* monoclinic Cd3MgNaP3 (Cm): HSE06 calculated band-gap energy 1.01 eV